LDA run on CdIrF6 (space group R-3) finished: magnetic moment per atom = 0.12 μB/atom
r2SCAN+D3(BJ)-ATM run on ordered Hf₀.₇₅Ti₀.₂₅Sn₂ (space group P422, No. 89) finished: calculated band-gap energy = 0.00 eV
PBEsol run on Li2SiN2 (space group I4/mmm), on the lattice of Li2CN2 finished: mean nearest-neighbor separation = 1.717 Å, mean Si-site bond distance (CN = 2) = 1.577 Å
MACE-MPA-0 (machine-learned potential) run on Ca₆OSSi₂ (space group C2/m, No. 12) (remark: doubtful: the cell and its end members may not have kept one structure) finished: mixing enthalpy with respect to Imma Ca₃SiO and Imma Ca₃SiS = 46.77 meV/atom
r²SCAN run on Al2S2Te (space group I41md) finished: directional harmonic mean hole mass ⟨1/m_h*⟩⁻¹ = 1.757 m_e, Voigt–Reuss–Hill shear modulus = 23.19 GPa, Hill-averaged Young's modulus = 55.90 GPa, elastic stiffness constant C11 = 70.43 GPa, elastic stiffness constant C12 = 10.20 GPa
r2SCAN+SOC run on La₂O₂PSbZn₂ (space group P4mm, No. 99) finished: volume = 19.8 Å³/atom
r2SCAN+rVV10 run on PRuTa (space group F4̄3m, No. 216) finished: volume = 16.4 Å³/atom
PBEsol run on Ir₂SnY (space group I4/mmm, No. 139) finished: electronic DOS in a window of about ±0.2 eV centered on the Fermi energy = 0.237 states/eV per atom, avg. Fermi velocity v_F = 8.475 10⁵ m/s, Voigt–Reuss–Hill shear modulus = 76.50 GPa, Hill-averaged Young's modulus = 200.6 GPa, elastic stiffness constant C11 = 245.8 GPa, elastic stiffness constant C12 = 147.5 GPa
PBEsol run on MgZn3S2Se2 (space group Pm) finished: frequency of the lowest Γ-point optical mode (negative values denote imaginary frequencies) = 54.49 cm-1
LDA (VWN) run on TiCuAg (space group P63/mmc) (remark: doubtful: it includes the strain energy of another functional's geometry) finished: mixing enthalpy with respect to P6/mmm TiCu₂ and P6/mmm TiAg₂ = 22.44 meV/atom
PBEsol+D3(BJ) run on CdSe₄SnZn (space group I4̄, No. 82), (001) in-plane biaxial strain of -1% finished: strain-induced change in total energy = 0.809 meV/atom, avg. in-plane stress (+ = tension) = -0.511 GPa
r²SCAN run on Pb₈S₃SeTe₄ (space group R3̄m, No. 166) (remark: without LO-TO splitting) finished: highest-frequency Γ mode without LO–TO splitting = 161 cm-1
PET-OMat-S (machine-learned potential) run on GaGe₂Nb₄Sb₄Si (space group I4̄2m, No. 121) finished: volume = 19.2 Å³/atom
r²SCAN run on O₉YZr₄ (space group P1, No. 1), at p = 10 GPa finished: volume = 11.7 Å³/atom
PET-OMAD-S (machine-learned potential) run on As₃Ga₅In₂P₄ (space group Cm, No. 8) finished: frequency of the lowest Γ-point optical mode (negative values denote imaginary frequencies) = 49.24 cm-1
HSE06+D3(BJ) run on BiSb₃SeTe₅ (space group Pm, No. 6), constrained to the InSb₃SeTe₅ lattice finished: calculated band-gap energy = 0.15 eV